compound  system  method  remark  BE(C 1s) relative to E_vac of the surface prior to adsorption (single-line experimental calibration) [eV]
aminated (001)-oriented monoclinic HfO2 with surface densities of 3.8 nm⁻² for bridging NH2 and 3.8 nm⁻² for bridging OH  C atom (in C4F5; bonded to 2 F and C; C-F 1.32 to 1.33 Å, C-C 1.34 Å) of reacted hexafluorobutadiene (split into C4F5 (on O) and F (on Hf)), adsorption density 0.95 nm⁻²  HSE06 ΔSCF on r2SCAN+rVV10 geometries  its lab check passed, but had no case like this; the surface is metastable, as it has a lower form; other products may be lower  293.33